Simulation summary

Compound, Space group, Method, Remark, Relative energy vs. the P3221 polymorph [meV atom⁻¹]
β-quartz germanium dioxide, #180, PBEsol, -, 74.18
AlBiO4, I-4, MACE-MPA-0 (machine-learned potential), -, 23.64
selenium, #12, LDA, doubtful: it includes the strain energy of another functional's geometry, 73.79
tellurium, #12, r2SCAN, doubtful: it includes the strain energy of another functional's geometry, 56.52